Simulation summary

Formula, Symmetry, System, Method, Result
NbWCu2Al4, "C2, monoclinic", -, DFT (PBEsol), atomic volume 14.4 Å^3/atom
Mg2ZnHg9S6Te6, Cm, -, B3LYP, calculated min. direct gap 0.610 eV
Co2Cu3In5, P3m1, -, DFT (PBEsol), atomic volume 17.1 Å^3/atom
KHg4Bi3, "P4/mmm, tetragonal", -1.5% (001) biaxial strain, r2SCAN meta-GGA, lattice parameter a 5.653 Å; c lattice constant 8.118 Å; mass density 9.397 g/cc; nearest-neighbor distance averaged over all atoms 3.129 Å; shortest Hg–neighbor distance in the first coordination shell 3.004 Å; longest Hg bond length in the first coordination shell 3.215 Å
YbPt5, "P6/mmm, hexagonal", +2.4% uniaxial strain parallel to [0001], r2SCAN meta-GGA, atomic volume 18.1 Å^3/atom
Sr2YBiO2Te3, "Cm, monoclinic", +1.2% (001) biaxial strain, DFT (PBEsol), electron effective mass 0.62 m_0
Li2AgF3, "P-3m1, trigonal", under 6 GPa pressure, AM05, calculated min. direct gap 2.444 eV
Cr3In, Pm-3n, -, WC, mean density of states in a window of roughly ±0.2 eV centred on E_F 0.860 states/eV per atom